Simulation summary

* pristine AlAs(001) c(4×4)β, neutral Si atom on Al's site, periodic surface cell, 1.28 nm²: HSE06-D3(BJ)//r2SCAN+rVV10 (remark: r2SCAN+rVV10 missed its lab check) layer-9-to-layer-3 segregation energy, counting atomic layers (negative means favourable) -1.01 eV, energy change on moving the solute from the ninth to the fifth atomic layer (negative if favourable) -0.42 eV, segregation energy from the ninth to the seventh atomic layer (negative if favourable) -0.21 eV